| Crystal | Space group | Case | Functional | net atomic charge from Bader analysis for one N atom 1.4 Å from the center of the defect [e] | net atomic charge from Bader analysis for one N atom 1.9 Å from the center of the defect [e] | Mean Bader charge on 2 N atoms at 2.7 Å from the defect centre [e] | Mean Bader charge on 2 Al atoms at 2.7 Å from the defect centre [e] | Mean Bader charge on 2 N atoms at 3.0 Å from the defect centre [e] | net atomic charge from Bader analysis for one Al atom 3.4 Å from the center of the defect [e] |
|---|---|---|---|---|---|---|---|---|---|
| wurtzite AlN | P63mc | Hf on Al's site next to Li on Al's site, charge -1 | r²SCAN | -2.06 | -2.34 | -2.21 | 2.40 | -2.35 | 2.40 |